Crystal; Space group; Functional; Real part of the dielectric function at 633 nm; Imaginary part of the dielectric function at 633 nm
tetragonal USnN; P4/nmm, #129; DFT-r2SCAN; -2.3; 18
tetragonal Ca2MgAuN; P4/mmm, #123; DFT-r2SCAN; 0.21; 2.2
orthorhombic LaPdCu2; Cmcm, #63; DFT-r2SCAN; -3.0; 16
monoclinic Ca2IrSi2; C2/m, #12; DFT-r2SCAN; 6.2; 14
Li2CaAl2Ge2; R-3m; DFT-r2SCAN; 24; 15
Mg2CuIn2; Ibam; DFT-r2SCAN; -31; 18
trigonal EuCd(OH)2Cl2; P3m1, #156; DFT-r2SCAN; 3.8; 0.48
tetragonal Sc2AgAu; P4/mmm, #123; DFT-r2SCAN; -2.9; 6.1
IrPdSi2; Pmc21; DFT-r2SCAN; 8.6; 17
monoclinic TaNb; P2_1/m, #11; DFT-r2SCAN; -3.0; 11
tetragonal CaPt4Zn4; P4_2/nmc, #137; DFT-r2SCAN; -2.0; 16
tetragonal FeCuAl2; P4/mmm, #123; DFT-r2SCAN; -4.3; 19
Pd12InSb3; P4/mmm; DFT-r2SCAN; -6.6; 34
Y8As3Te4Se; R-3m; r2SCAN+rVV10; 2.9; 4.1
tetragonal Ni5AuGa4; P4/mmm, #123; DFT-r2SCAN; -5.4; 11
tetragonal LaRhPtIn2; P4/nmm, #129; DFT-r2SCAN; -2.9; 16
orthorhombic PuAl2Si2; Imma, #74; DFT-r2SCAN; -0.65; 35
rhombohedral Sr2Pd15Au2; R-3m, #166; DFT-r2SCAN; -7.6; 16
monoclinic Ba3IrCl2; C2/m, #12; r2SCAN+rVV10; 9.1; 2.4
orthorhombic Y6Ir2Ge; Immm, #71; DFT-r2SCAN; 0.92; 19
monoclinic SrLa8Co2; C2/m, #12; DFT-r2SCAN; -5.1; 23
MgCu5Zn2; Immm; DFT-r2SCAN; -17; 13
tetragonal LaIrPdGe2; P4/nmm, #129; DFT-r2SCAN; -1.8; 15
tetragonal Ag2AuSbSe4; I-4, #82; r2SCAN+rVV10; 8.1; 3.4
Zr3SiC2; P63/mmc; DFT-r2SCAN; 1.5; 20
tetragonal Ti2RhPdCu2Al2; P-4m2, #115; DFT-r2SCAN; -1.2; 18
tetragonal Ca2NiPt3As4; P-4m2, #115; DFT-r2SCAN; -5.8; 12
tetragonal WRh3Zn2; P4/mmm, #123; DFT-r2SCAN; -2.0; 26
tetragonal V5GaSi2; I4/mcm, #140; DFT-r2SCAN; 1.6; 22
cubic ScNi7; Fm-3m, #225; DFT-r2SCAN; -10; 21
monoclinic Hg2SnS; P2_1/m, #11; r2SCAN+rVV10; 6.4; 24
monoclinic Sr3Pt4Ga7; C2/m, #12; DFT-r2SCAN; -10; 19